Calculated properties

Ge₃Si₃As in Pnma by r²SCAN, from the Fermi surface => mean plasma frequency 3.22 eV
PdAu₃H in P4/nmm by r²SCAN, from the Fermi surface => mean plasma frequency 6.82 eV
VNiH₃ in Cmcm by r²SCAN, from the Fermi surface => mean plasma frequency 1.80 eV
Y₂ScS₃ in P6₃/mmc by r²SCAN, from the Fermi surface => mean plasma frequency 4.06 eV
Lu3Se2S2 in Cmmm by r²SCAN+rVV10, from the Fermi surface => mean plasma frequency 3.99 eV
Ti₃Ni₂₀P₆ in Fm3̄m by r²SCAN, from the Fermi surface => mean plasma frequency 1.53 eV
YGaH₂ in Cmcm by r²SCAN+rVV10, from the Fermi surface => mean plasma frequency 4.49 eV
Po₂Te in P4/mmm by r²SCAN, from the Fermi surface => mean plasma frequency 10.21 eV
Ag2HgZn2 in I4mm by r²SCAN+rVV10, from the Fermi surface => mean plasma frequency 8.29 eV
Hf₂B₃ in Cmcm by r²SCAN+rVV10, from the Fermi surface => mean plasma frequency 4.31 eV
WRe₃C₂ in P3m1 by r²SCAN, from the Fermi surface => mean plasma frequency 4.11 eV
Cd₃Sn in Pm3̄m by r²SCAN+rVV10, from the Fermi surface => mean plasma frequency 9.49 eV